Simulation summary

compound & system & method & result \\
\hline
pre-reactive complex for the protonolysis reaction SiF4 + (CH3)2NNH2 → SiF3NHN(CH3)2 + HF in the gas phase & total electron spin 0 & ωB97X-D3(BJ) & interatomic distance R(Si-F) for the bond cleaved during the reaction 1.61 Å; silicon-fluorine bond order from Mayer analysis for the bond that the reaction breaks 1.04; interatomic distance R(H-N) for the bond cleaved during the reaction 1.02 Å; hydrogen-nitrogen bond order from Mayer analysis for the bond that the reaction breaks 0.98; Si-N bond distance (bond that forms during the reaction) 2.07 Å; MBO of the Si–N bond that forms in the reaction 0.65 \\
gas-phase PtF6 + SiH2Cl2 ligand-exchange product complex before dissociation into PtClF5 and SiH2ClF & triplet state & ωB97X-D3(BJ) & Si-F bond distance (bond that forms during the reaction) 1.59 Å; MBO of the Si–F bond that forms in the reaction 1.21 \\